DFT results

## single-silanol-terminated (101) surface of α-cristobalite SiO2 with a hydroxyl density of 4.9 nm⁻², etch step (*O)SiF3 + CF4(g) → *OCF3 + SiF4(g) (CF4 breaking the last Si-O back bond; once the site has reacted with 2 HF), supercell cross-section 1.63 nm²
r²SCAN+rVV10 results
Si-F distance at the transition state (a bond that the reaction forms): 1.67 Å
O-C distance at the transition state (a bond that the reaction forms): 2.59 Å
fluorine–carbon separation in the transition state for the bond that breaks: 2.36 Å
silicon–oxygen separation in the transition state for the bond that breaks: 1.77 Å